Computed values

With HSE06, we obtain for ZnAl4As4Se in R3m an a-axis lattice constant of 4.021 Å, a c of 49.26 Å, a density of 3.987 g/cm³ and a mean NN distance of 2.441 Å.